Simulation summary

* the transition state of the gas-phase protolysis Al(CH3CH(CH3)O)(CH3)2 + CH3CH2OH → Al(CH3CH2O)(CH3)2 + CH3CH(CH3)OH, singlet path: ωB97X-D3(BJ) imaginary frequency magnitude 1023 cm-1, sum of Hirshfeld charges on the atoms of the first reactant -0.04 e
* saddle point for the gas-phase HfH3F + SiH4 → HfH4 + SiH3F ligand-exchange reaction, via the spin-singlet route: ωB97X-D3(BJ) imaginary frequency magnitude 141 cm-1, d(Hf–Si) of the additional bond between the reactants 3.09 Å, MBO(Hf–Si) for the additional bond between reactants 1 and 2 0.20, sum of Hirshfeld charges on the atoms of the first reactant 0.01 e
* saddle point for the gas-phase MoO2I2 + TiCl4 → MoO2ClI + TiCl3I ligand-exchange reaction, reaction step 1 of 2 on the singlet potential energy surface: ωB97X-D3(BJ) imaginary frequency magnitude 25 cm-1, sum of Hirshfeld charges on the atoms of the first reactant 0.09 e
* saddle point for the gas-phase SiH2(CH3)2 + AlH3 → SiH3CH3 + AlH2(CH3) ligand-exchange reaction, via the spin-singlet route: ωB97X-D3(BJ) imaginary frequency magnitude 298 cm-1, d(Si–Al) of the additional bond between the reactants 2.63 Å, MBO(Si–Al) for the additional bond between reactants 1 and 2 0.32, sum of Hirshfeld charges on the atoms of the first reactant 0.07 e
* transition state for the gas-phase protolysis reaction GeH4 + CH3CH(CH3)OH → GeH3OCH(CH3)2 + H2, via the spin-singlet route: ωB97X-D3(BJ) imaginary frequency magnitude 1357 cm-1, d(Ge–H) of the additional bond between the reactants 2.05 Å, MBO(Ge–H) for the additional bond between reactants 1 and 2 0.13, sum of Hirshfeld charges on the atoms of the first reactant -0.06 e
* TS of the silylation Mo(CH2CHCH2)4(g) + Si2H6(g) → Mo(CH2CHCH2)3(SiH3)(g) + SiH3CH2CHCH2(g), via the spin-singlet route: ωB97X-D3(BJ) imaginary frequency magnitude 205 cm-1, d(Mo–Si) of the additional bond between the reactants 2.72 Å, MBO(Mo–Si) for the additional bond between reactants 1 and 2 0.47, carbon–silicon interatomic distance (shorter additional reactant–reactant bond) 2.53 Å, C-Si Mayer bond index for the shorter of the additional bonds between the reactant fragments 0.19, C···Si separation in the longer of the additional bonds joining the reactants 2.57 Å
* transition state for the gas-phase protolysis reaction W(OH)2Br3 + H2O → W(OH)3Br2 + HBr, on the S = 1/2 spin surface: ωB97X-D3(BJ) imaginary frequency magnitude 649 cm-1, sum of Hirshfeld charges on the atoms of the first reactant -0.03 e, sum of atomic spin populations over the first reactant 0.96
* transition state of the gas-phase ligand exchange InCl3 + Si(CH3)3(N(CH3)2) → In(N(CH3)2)Cl2 + SiCl(CH3)3, via the spin-singlet route: ωB97X-D3(BJ) imaginary frequency magnitude 119 cm-1, sum of Hirshfeld charges on the atoms of the first reactant -0.06 e